First-principles data

tetragonal Ga2Co3Nb (P4/mmm) by r²SCAN -> average Nb Bader charge 0.87 e, average Co Bader charge -0.45 e, average Ga Bader charge 0.24 e
tetragonal ordered NpOI0.5Br0.5 (P4mm) by r2SCAN+rVV10 -> effective density of states for holes at T = 300 K 2.8e+20 cm^-3, energy separation to the next valence band of the same spin 0.00 eV, splitting between the highest spin-up and highest spin-down valence states 2.68 eV
monoclinic BiTeSe (C2/m) by r2SCAN+rVV10 -> effective mass of electrons at an angle of 6° to the crystallographic a axis 0.096 mₑ, effective mass of electrons along the crystallographic b axis 0.49 mₑ, conduction-band effective mass at 6° from the normal to the (001) plane 0.61 mₑ
tetragonal AlMn2Sc (P4mm) by r²SCAN -> hyperbolic bandwidth 0.00 eV, mean imaginary part of the interband dielectric function from 800 to 2500 nm 36
monoclinic Al2Ba3Si4 (C2/m) by r²SCAN -> D(E_F) 0.40 per eV per atom
monoclinic RuCa2SbO6 (P21/c) by r²SCAN -> abs(C_Q) for Ru 190 MHz, Ru NQR frequency ν_NQR (highest line) 54.2 MHz, electric field gradient (EFG) V_zz at antimony nuclei -3.88 ×10²¹ V/m², Sb-site field-gradient asymmetry parameter 0.74, abs(C_Q) for Sb 51.0 MHz, Sb NQR frequency ν_NQR (highest line) 14.1 MHz
Y3ScO6 (R-3) by r²SCAN -> electric field gradient (EFG) V_zz at yttrium nuclei -7.29 ×10²¹ V/m², Y-site field-gradient asymmetry parameter 0.31
monoclinic PbV2O10P2 (P21/c) by r2SCAN+U -> maximum integrated spin magnetization within an atomic sphere 0.73 μB, energy of the lowest competing magnetic order relative to the lowest altermagnetic order -1.3 meV per magnetic atom
monoclinic ScTaP2O12S (Cc) by r²SCAN -> density 3.43 g/cm3
monoclinic C10H6B2N4F4 (C2/m) by r2SCAN+rVV10 shifted to the HSE06 gap -> lowest photon energy with direct absorption coefficient α_dir ≥ 1 μm⁻¹ 4.97 eV, calculated absorption onset energy minus bandgap 0.13 eV, lowest photon energy with direct absorption coefficient α_dir ≥ 10 μm⁻¹ 5.05 eV, optical absorption coefficient for vertical transitions at a wavelength of 589 nm 0.00 per μm, photovoltaic efficiency limit of a 0.5 μm film from direct optical transitions 0.0 %
orthorhombic WIn2O6 (P212121) by r²SCAN -> electric field gradient (EFG) V_zz at tungsten nuclei 7.61 ×10²¹ V/m², W-site field-gradient asymmetry parameter 0.66
orthorhombic SnCu2Hf2 (Cmmm) by r²SCAN -> plasma energy ħω_p 4.16 eV, r.m.s. Fermi speed 4.00 ×10⁵ m/s, resistivity–mean free path product (ρλ) 12.6 ×10⁻¹⁶ Ω m², min. plasma freq. 3.58 eV, max. plasma freq. 5.11 eV, product of resistivity and electron mean free path along the most favourable axis 8.45 ×10⁻¹⁶ Ω m²
Y2SeBr2 (R-3m) by r2SCAN+rVV10 -> Re ε_r at 633 nm wavelength 5.9, imaginary part of the dielectric function at 633 nm 5.4
monoclinic Sn3Ti2Zr4C3 (C2/c) by r²SCAN -> plasma energy ħω_p 3.65 eV, r.m.s. Fermi speed 4.78 ×10⁵ m/s, resistivity–mean free path product (ρλ) 18.9 ×10⁻¹⁶ Ω m², min. plasma freq. 2.87 eV, max. plasma freq. 3.99 eV, product of resistivity and electron mean free path along the most favourable axis 15.9 ×10⁻¹⁶ Ω m²
hexagonal Sn3La5Cl (P63/mcm) by r²SCAN -> minimum lanthanum–chlorine bond distance d_min 3.08 angstrom, minimum lanthanum–tin bond distance d_min 3.31 angstrom
orthorhombic C3H8MnN2O6 (Pna21) by r2SCAN+U+rVV10 -> minimum nitrogen–hydrogen bond distance d_min 1.02 angstrom, minimum hydrogen–carbon bond distance d_min 1.10 angstrom, minimum carbon–oxygen bond distance d_min 1.25 angstrom, minimum manganese–oxygen bond distance d_min 2.17 angstrom